Computed values

clean α-Al2O3(0001) surface, I atom (in HfI3; bonded to Hf, and to Al of the surface; one of 3 alike) of reacted HfI4 (split into HfI3 (on Al and O) and I (on Al)), adsorbed at a surface density of 0.73 × 10¹⁴ per cm² by r2SCAN ΔSCF on r2SCAN+rVV10 geometries (remark: not checked against measurements; other products may be lower) → I 3d5/2 CLS vs. Hf-bonded I in gas-phase HfI4 -0.63 eV, initial-state component of the I 3d5/2 binding energy shift with respect to I bound to Hf in gaseous HfI4 0.06 eV, screening contribution to the I 3d5/2 binding energy shift with respect to I bound to Hf in gaseous HfI4 -0.69 eV
bare Si(100), with buckled dimers (p(2×2)), I atom (in H2ISi; bonded to Si, and to Si of the surface) of reacted SiH2I2 (split into H2ISi (on Si) and I (on Si)), coverage 0.85 per nm² by PBEsol ΔSCF on r2SCAN+rVV10 geometries (remark: not checked against measurements; other products may be lower) → I 3d5/2 CLS vs. Si-bonded I in gas-phase SiH2I2 -0.95 eV